Computed values

As dangling bond (back-bonded to two Ga and one In) with added H near the Al₂O₃/In₀.₅Ga₀.₅As(110) interface, d = 1.0 Å from interface 2 into In₀.₅Ga₀.₅As, lower In₀.₅Ga₀.₅As(110)/Al₂O₃ interface | HSE (remark: one site in one model; shallow levels aren't counted; a lower structure may be missing) | lowest-energy charge state over the entire In₀.₅Ga₀.₅As bandgap 0.00 e